Calculated properties

r²SCAN on r²SCAN+rVV10 geometries gives an N atom (bonded to 2 C and Hf; one of 3 alike) of intact adsorbed Hf(NEtMe)4 on monoclinic HfO2 (-111) surface after fluorination (18.3 × 10¹⁴ F atoms/cm²) (adsorbate coverage of 0.76 per nm²) (remark: the surface is metastable, as it has a lower form; a bond of the surface opens) a Bader charge of N (ground state) of -1.28 e, a Bader charge of N (with the core hole, counting its charge) of -1.19 e, an adsorbate's gain of Bader electrons with the core hole (which overstates the charge transfer) of 0.08 and a range of the initial-state N 1s shifts over the like atoms (highest less lowest) of 0.26 eV.
r2SCAN predicts that Hf on Si's site next to O on N's site in β-Si3N4 (P63/m) (charge +1, on the N site with 3 Si at 1.73 Å) has a Bader charge of N (mean over 2 atoms 3.1 Å from the defect's centre) of -2.31 e, a Bader charge of Si (one atom 3.2 Å from the defect's centre) of 3.09 e, a Bader charge of N (mean over 2 atoms 3.3 Å from the defect's centre) of -2.31 e and a Bader charge of N (one atom 3.5 Å from the defect's centre) of -2.32 e.